## monoclinic Sc<sub>2</sub>FeRu<sub>3</sub>C<sub>2</sub>P<sub>2</sub> (space group Cm, no. 8)
DFT-r2SCAN results
mean distance from Fe to its nearest neighbour: 1.745 Å
mean distance from Ru to its nearest neighbour: 1.848 Å

## CoPtNi2 (space group I-4m2), (100) surface, 9.0 Å film
DFT-HSE06 results
remark: doubtful: the run may have ended in a false, metastable or unconverged electronic or spin state
density of states within about 0.2 eV of the Fermi level: 0.224 states/eV per atom
spin polarisation near the Fermi level: -9.44 %
largest spin moment on one atom: 2.403 μB

## monoclinic Bi<sub>3</sub>Te<sub>2</sub>Se<sub>2</sub> (space group C2/m, no. 12)
PET-OMat-S (machine-learned potential) results
volume: 34.4 Å³/atom

## rhombohedral Ba<sub>2</sub>Pt(11-20) slab (space group R-3m, no. 166), 13.5 Å film
SevenNet-l3i5 (machine-learned potential) results
surface energy: 0.31 J/m2

## PNO (space group I212121), neutral N vacancy, 48-atom cell
DFT-r2SCAN results
net spin moment of the cell: 1 μB
largest spin moment on one atom: 0.120 μB

## cubic In<sub>3</sub>P<sub>2</sub>O<sub>8</sub> (space group I-43d, no. 220), point defect Si<sub>P</sub>, 1 in 8
r2SCAN+D3(BJ)-ATM results
remark: doubtful: the cell isn't fully relaxed
net spin moment of the cell: 1 μB
largest spin moment on one atom: 0.038 μB

## monoclinic Y<sub>4</sub>SnTe<sub>4</sub> (space group C2/m, no. 12), point defect Cd<sub>Y</sub> (next to 1 Sn and 5 Te), 12.5% Cd
v2-sregTM results
density of states within about 0.4 eV of the Fermi level: 0.248 states/eV per atom

## orthorhombic Hf<sub>5</sub>MoCu<sub>2</sub> (space group Fmmm, no. 69)
DFT-PBEsol results
density of states within about 0.4 eV of the Fermi level: 0.992 states/eV per atom